Simulation summary

## Cr9Li2Si16 (C2), middle pair
GAM results
remark: doubtful: it includes the strain energy of another functional's geometry
pair interaction energy E_int (negative values indicate attraction): 0.194 eV

## scheelite-type YVO4, cobalt substitutional on vanadium, 1 in every 4 substituted
DFT (PBEsol) results
calculated electronic gap between occupied and empty levels: 0.445 eV

## fcc Ir (Fm-3m)
DFT (PBEsol) results
DOS within ~0.4 eV of EF: 0.901 states/eV per atom

## ScCo2Ga3 (Cmcm)
MACE-MPA-0 (machine-learned potential) results
atomic volume: 14.8 Å^3/atom

## ZrPd4Al3(10-10) (R-3m), 6.3 Å slab
EAM (force field) results
surface energy per unit area: 1.48 J/m2

## In3Ga4PAs6 (Cm), germanium substitutional on arsenic (site 5 of 6), dopant: Ge, 5.56%
r2SCAN meta-GGA results
cell length a: 18.06 Å
lattice parameter b: 4.098 Å
c: 10.09 Å
lattice volume change on a per-atom basis: -0.051 %

## Ca2CdSbBi(100) (Cmc21), 7.0 Å slab
HISS results
electron affinity (EA): 3.76 eV

## Ba3AuAg3, (100) thin film, ~11 Å thick, indexed on the ordered crystal's axes, outermost Ag replaced by Cd
r2SCAN meta-GGA results
work function: 2.43 eV

## RbAuS2(100) (Cmcm), 11.4 Å slab
PET-OMAD-S (machine-learned potential) results
surface energy per unit area: 0.16 J/m2

## InAlS3, nanosheet
DFT (PBEsol) results
VBM depth below vacuum: 6.88 eV

## K2SrZn2S4 (C2/m), selenium substitutional on sulfur (3-fold site), 1 in every 24 substituted
HSE06 hybrid DFT results
ΔE_sub: 0.08 eV

## AgCu9 (P4/mmm), (101) surface, 10.2 Å film
DFT-LDA results
DOS within ~0.2 eV of EF: 0.305 states/eV per atom

## MgHfPtPd (F-43m)
DFT (PBEsol) results
E_form: -0.86 eV per atom

## Ge6Si5C (Pm), P substituting for Ge (site 2 of 6), 1 in 12
HSE06 hybrid DFT results
DOS within ~0.4 eV of EF: 0.106 states/eV per atom

## Li2UBr6 (P-31c), nanosheet, 1 ML
rVV10+SOC results
remark: not the ground state
electron affinity (EA): 5.35 eV

## Mg3RhPt2 (P-3m1), Cd substituting for Mg (next to 4 Pt and 4 Rh), 1 in 24
BLYP results
remark: doubtful: it includes the strain energy of another functional's geometry
ΔE_sub: 1.22 eV